DFT results

r²SCAN gives a neutral Co vacancy (6-fold site) in Co5Se8 (space group I-4m2) (26-atom cell) a density of states within about 0.4 eV of the Fermi level of 0.534 states/eV per atom.
LDA gives ScCuAgAl3 (space group P63/mmc) a density of states within about 0.4 eV of the Fermi level of 0.326 states/eV per atom.
r2SCAN+SOC gives a neutral Pd interstitial in La5Pd2Ga (space group Fmmm) (32-atom cell) a density of states within about 0.4 eV of the Fermi level of 0.957 states/eV per atom.
GGA-PBEsol gives Hf2Zr2CN3 (space group P3m1) a density of states within about 0.4 eV of the Fermi level of 0.258 states/eV per atom.
HSE predicts that Sb substituting for Mo in TiMoAlN (space group P63mc) (1 in 8) has a density of states within about 0.4 eV of the Fermi level of 0.430 states/eV per atom.
optB88-vdW predicts that a neutral Ru vacancy (site 1 of 2) in Ti4Ru2NiAl9 (space group P4mm) (32-atom cell) has a density of states within about 0.4 eV of the Fermi level of 0.694 states/eV per atom.
r2SCAN-L gives vanadium on the Ti site in TiW2 (space group Fd-3m) (1 in 8) a density of states within about 0.4 eV of the Fermi level of 0.538 states/eV per atom.
r²SCAN gives Ga substituting for Al in Hf5Al2N3 (space group R-3m) (1 in 8) a density of states within about 0.4 eV of the Fermi level of 0.310 states/eV per atom.
r2SCAN+rVV10+SOC predicts that Fr2AlSb2 (space group C2/c) (remark: doubtful: the average over energy may be far from the value at the Fermi level itself, and can even change the other way) has a density of states within about 0.4 eV of the Fermi level of 0.691 states/eV per atom.
GGA-PBEsol gives a neutral Co vacancy (site 7 of 7) in V3Co13 (space group Amm2) (32-atom cell) (remark: doubtful) a density of states within about 0.4 eV of the Fermi level of 1.295 states/eV per atom, a net spin moment of the cell of 20.15 μB and a largest spin moment on one atom of 1.503 μB.
HISS gives Ba on the Sr site in SrZn4Si3 (space group P4/mmm) (1 in 4) a density of states within about 0.4 eV of the Fermi level of 0.165 states/eV per atom.
LDA gives As substituting for P (3-fold site) in VNiP (space group P-62m) (1 in 9) a density of states within about 0.4 eV of the Fermi level of 0.956 states/eV per atom.
r2SCAN+SOC predicts that Bi substituting for Sb in Sc6SbS4 (space group P21/m) (1 in 4) has a density of states within about 0.4 eV of the Fermi level of 0.583 states/eV per atom.
AM05 predicts that a neutral Rb vacancy in elpasolite Rb2NaVF6 (30-atom cell) has a density of states within about 0.4 eV of the Fermi level of 0.434 states/eV per atom, a spin polarisation near the Fermi level of 100 %, a net spin moment of the cell of 5 μB and a largest spin moment on one atom of 1.634 μB.
r²SCAN gives a neutral In vacancy in Zr2InC (space group R-3m) (52-atom cell) a density of states within about 0.4 eV of the Fermi level of 0.345 states/eV per atom.
HSE predicts that a neutral native Zr interstitial in ZrGaAl (space group Pnma) (24-atom cell) has a density of states within about 0.4 eV of the Fermi level of 0.350 states/eV per atom.
OFR2 gives AgCuPS4 (space group I-4) a density of states within about 0.4 eV of the Fermi level of 0.569 states/eV per atom.
GGA-PBEsol gives Sn substituting for Ga in Cr6GaGe (space group Pm-3) (1 in 4) a density of states within about 0.4 eV of the Fermi level of 0.730 states/eV per atom.
GGA-PBEsol gives La7Pt28Al19Sn2 (space group P1) (far pair) a density of states within about 0.4 eV of the Fermi level of 0.318 states/eV per atom and an interaction energy of the pair (negative for attraction) of -1.141 eV.
mBEEF gives Rh substituting for Co in CaCoSi (space group P4/nmm) (1 in 8) a density of states within about 0.4 eV of the Fermi level of 0.501 states/eV per atom.
vdW-DF2 predicts that Au on the Cu site in CaCu2Ga3 (space group P6/mmm) (1 in 12) has a density of states within about 0.4 eV of the Fermi level of 0.280 states/eV per atom.
GGA-PBEsol gives cubic FeHfF6 a density of states within about 0.4 eV of the Fermi level of 0.510 states/eV per atom, a spin polarisation near the Fermi level of -100 % and a largest spin moment on one atom of 3.431 μB.
r2SCAN+SOC gives a neutral W vacancy (site 2 of 2) in WIr2Rh (space group Amm2) (32-atom cell) a density of states within about 0.4 eV of the Fermi level of 0.573 states/eV per atom.
GGA-PBEsol gives a neutral Ga interstitial in Ca3Ga2Ge2 (space group Immm) (35-atom cell) a density of states within about 0.4 eV of the Fermi level of 0.322 states/eV per atom.